M'-LuTaO4 [P2/c]
functional: DFT (PBE)
mean electron mass: 1.96 m_e

Tl2CO3 [C2/m], +3% biaxial strain in the (010) plane
functional: DFT (PBEsol)
remark: doubtful
mean electron mass: 0.54 m_e

trigonal ordered Zn$_2$Ge$_{0.5}$Si$_{0.5}$O$_4$ [P3m1]
functional: mBJ
mean electron mass: 0.41 m_e

wurtzite zinc oxide [P6$_3$mc], +1% uniaxial strain along [1-100]
functional: DFT-LDA
mean electron mass: 0.15 m_e
lab value: unstrained ZnO (wurtzite, P63mc): electron mass 0.28 m_e (isotropic)